First-principles data

Calculations on a (010)-oriented Sc3SiTe2 surface (space group C2/m) (d_slab = 12.0 Å) with DFT (r2SCAN) yield a calculated energy band gap of 0.00 eV. Calculations on the (100) surface of Ca2Al3 (space group Fdd2) (10.1 Å film) with hybrid DFT (HSE06) yield a calculated energy band gap of 0.00 eV. Calculations on KHg4BiAs2 (space group P4mm) with hybrid DFT (HSE06) yield a calculated energy band gap of 0.00 eV. Calculations on BiSbSSe2 (space group Cm) with HSE06@PBE yield a calculated energy band gap of 0.70 eV. With DFT (r2SCAN), we obtain for a (110)-oriented ordered Ta0.5Nb0.5W0.5Mo0.5 surface (space group F-43m) (d_slab = 9.1 Å) a calculated energy band gap of 0.00 eV. Calculations on the (110) surface of SrAuAs (space group I41md) (4.6 Å film) with HSE03 yield a calculated energy band gap of 0.35 eV. With hybrid DFT (HSE06), we obtain for NaTaO3 (space group R3c) a calculated energy band gap of 3.92 eV. When NaTaO3 (perovskite) is measured, the band gap is 4.0 eV (approximate value). With DSH, we obtain for Cs4Sb2O5 (space group Cm) a calculated energy band gap of 5.20 eV. Calculations on a (11-20)-oriented CaLaNi4Ge2 surface (space group P-6m2) (d_slab = 6.1 Å) with HSEsol yield a calculated energy band gap of 0.00 eV. Calculations on a sheet of Sn4GeSe10 (space group C2/m) (1 layer) with HSE06+D3 yield a calculated energy band gap of 1.26 eV. Calculations on the (100) surface of Hf2Ir (space group I4/mmm) (8.1 Å film) with DFT (LDA) yield a calculated energy band gap of 0.00 eV. With hybrid DFT (HSE06), we obtain for the (110) surface of Mg5AgSn4 (space group P4/mmm) (9.4 Å film) a calculated energy band gap of 0.00 eV. Calculations on a (11-20)-oriented ordered In0.25Al0.75As0.5Sb0.5 surface (space group P3m1) (d_slab = 6.4 Å) with HSE03 yield a calculated energy band gap of 1.04 eV. Calculations on Zr2NiCu (space group P21/m) with r2SCAN+rVV10+SOC yield a calculated energy band gap of 0.00 eV. Calculations on a (100)-oriented ordered Ga0.2Al0.8As surface (space group I-4m2) (d_slab = 6.0 Å) with DFT (LDA) yield a calculated energy band gap of 0.34 eV. With hybrid DFT (HSE06), we obtain for the (010) surface of MnFe2Co8Ni (space group Cmm2) (10.5 Å film) a calculated energy band gap of 0.00 eV. Calculations on Mg2Ge3O8 (space group C2/m) with MS2 yield a calculated energy band gap of 3.83 eV. With DFT (LDA), we obtain for Sc4SiSe3 (space group I4/mmm) a calculated energy band gap of 0.00 eV. With BEEF-vdW, we obtain for a (100)-oriented ScHfIr2 surface (space group I4/mmm) (d_slab = 8.8 Å) a calculated energy band gap of 0.00 eV. With CAM-B3LYP, we obtain for HfZr2TiS6O2 (space group C2) a calculated energy band gap of 4.20 eV. With DFT (PBEsol), we obtain for HfTiNbSi6 (space group Imm2) a calculated energy band gap of 0.00 eV. With DFT (PBEsol), we obtain for a (11-20)-oriented K2MgCoH6 surface (space group P-3m1) (d_slab = 11.5 Å) a calculated energy band gap of 0.00 eV. With hybrid DFT (HSE06), we obtain for the (110) surface of KNa2Sb (space group Fm-3m) (10.9 Å film) a calculated energy band gap of 0.99 eV. When bulk KNa2Sb (Fm-3m) is measured, the band gap is 1.0 eV. With hybrid DFT (HSE06), we obtain for a (001) thin film of SrMg6La5 (parent-cubic {110} orientation, with a thickness of about 8 Å) a calculated energy band gap of 0.00 eV. With PBEsol+SOC, we obtain for a (001)-oriented HoAu2 surface (space group I4/mmm) (d_slab = 9.0 Å) a calculated energy band gap of 0.00 eV. With DFT (PBEsol), we obtain for CoAg2Cu (space group R3m) a calculated energy band gap of 0.00 eV. With HISS, we obtain for a (110) thin film of HfCu2In (about 9 Å thick, with nickel in place of the outermost copper) a calculated energy band gap of 0.00 eV. Calculations on Co2ZnSi (space group Cmmm) with HSE12 yield a calculated energy band gap of 0.00 eV. With PBEsol+DMFT, we obtain for a (110)-oriented MnGe4Se5 surface (space group I4) (d_slab = 12.3 Å) a calculated energy band gap of 0.94 eV. Calculations on Sb8Se3 (space group C2/m) with hybrid DFT (HSE06) yield a calculated energy band gap of 0.00 eV. Calculations on K2PtSb2 (space group Cmcm) with DFT (PBEsol) (remark: doubtful: the gap is so narrow that the bands may be crossed or inverted) yield a calculated energy band gap of 0.11 eV. Calculations on a nanosheet of CoCl3 (space group C2/m) (2-layer stack) with r2SCAN+rVV10 yield a calculated energy band gap of 1.71 eV.